First-principles data

Q³ α-cristobalite SiO2(101) surface (4.9 SiOH nm⁻²), band of the Si-Cl stretch of Cl bonded to Si (one mode per cell) at the reacting site after the step O-SiMe3* + SiH2Cl2 → O-SiH2Cl* + SiMe3Cl (earlier: SiMe3(NMe2) binds at O-H and loses NMe2 as HNMe2), slab model with a cell area of 1.6 nm² | rev-vdW-DF2 (remark: such values missed their lab check in r2SCAN+rVV10; the product may have lower forms) | harmonic frequency: 504 cm^-1
adsorbate-free Ru(0001), band of the umbrella of CH3 bonded to N (mixed with the antisymmetric deformation of CH3 bonded to N; 2 modes per cell) at the reacting site before the step NMe2* → NMe* + CH3* (earlier: NMe2 is adsorbed alone), slab model with a cell area of 1.0 nm² | rev-vdW-DF2 (remark: such values missed their lab check in r2SCAN+rVV10) | ω_harm (intensity-weighted mean): 1406 cm^-1
otherwise clean Si(111)-2×2 with adatoms, band of the bend of GeH bonded to three Si (2 modes per cell) at the reacting site before the step Cl* + H* → HCl(g) (at an adatom and the nearest rest atom (Si-Cl and Ge-H)), 1.5 nm² cell | GGA-PBEsol | ω_harm (intensity-weighted mean): 551 cm^-1
wurtzite GaN, Ca_Ga–P_N pair, charge 0, C3v symmetry, local vibrational mode: the highest of 2, 2-fold degenerate, in a phonon gap | RPBE at r2SCAN's lattice (remark: its lab check passed, but had no case like this) | harmonic vibrational frequency: 457 cm^-1
zincblende ZnS(110) surface with one H2S adsorbed per surface Zn atom and 1/3 of the molecules dissociated to SH + H, band of the S-H stretch of weakly hydrogen-bonded SH bonded to Zn (one mode per cell), slab model with a cell area of 1.2 nm² | GGA-PBEsol | harmonic frequency: 2429 cm^-1
θ-Al2O3 (C2/m), Si on Al's site next to Si on Al's site, charge -2, Cs symmetry, local vibrational mode: the only one, mainly a stretch of O-Si | r²SCAN (remark: its lab check passed, but had no case like this; may lie within the host's longitudinal optical band) | harmonic vibrational frequency: 1005 cm^-1 | mode wavenumber in the harmonic approximation when both Si atoms in the defect are ³⁰Si rather than ²⁸Si: 1000 cm^-1 | harmonic wavenumber after ¹⁶O → ¹⁸O isotopic substitution of one oxygen atom 1.63 Å from the defect's silicon: 980 cm^-1
a-HfO2 terminated by OH at an areal density of 6.7 nm⁻², band of the bend of OH bonded to two Hf (mixed with the Hf-O stretch of OH bonded to two Hf; the 4th highest in wavenumber of 4 such; one mode per cell) at the reacting site after the step O-H* + HfCl4 → O-HfCl3* + HCl, slab model with a cell area of 1.2 nm² | r2SCAN+rVV10 (remark: such values missed their lab check in r2SCAN+rVV10; one small patch, and a learned potential made the glass; the product may have lower forms) | harmonic frequency: 493 cm^-1
4H-CSi, Al_Si–O_i pair, 4H polytype, charge 0, Cs symmetry, local vibrational mode: the highest of 2, mainly a stretch of C-O | HSE06 at r2SCAN's lattice | harmonic vibrational frequency: 1288 cm^-1